Calculated properties

Q: What does BEEF-vdW give for Ta2Nb2CN (space group P3m1, trigonal)?
A: The density of states within about 0.2 eV of the Fermi level is 0.401 states/eV per atom.

Q: What does GGA-PBEsol give for Mg4BiSbN6 (space group Cm, monoclinic)?
A: The bulk modulus is 113 GPa.

Q: What does LDA give for KNa2Sc3Se6 (space group Cm)?
A: The energy of formation is -1.64 eV per atom.

Q: What does LDA give for AlPOTe2Se (space group P1) (remark: doubtful: it includes the strain energy of another functional's geometry)?
A: The energy of formation is -0.68 eV per atom.